HSE06 hybrid DFT predicts that an O vacancy with added 2 H near the interface of amorphous La2O3 on amorphous SiO2 (0.5 Å into the amorphous La2O3 from interface 1) (remark: one site in one model; a nearby site is lower; a lower state of another sort isn't counted; includes a wider rearrangement of the stack; a lower structure may be missing; not checked against measurements) has a −ΔE for the capture of 2 free H atoms, with q = +2 before and after capture of 6.10 eV. HISS gives an O vacancy with added 2 H near the interface of monoclinic HfO2(001) on amorphous SiO2 (6.2 Å into the amorphous SiO2 from interface 1) (remark: one site in one model; includes a wider rearrangement of the stack; the passivant doesn't stay bonded at the defect; an unsure charge correction; not checked against measurements) a binding energy (positive if bound) relative to 2 free H atoms (Fermi level at the VBM of monoclinic HfO2) of 11.22 eV and a binding energy (positive if bound) relative to 2 free H atoms (Fermi level at mid-gap of monoclinic HfO2) of 4.70 eV.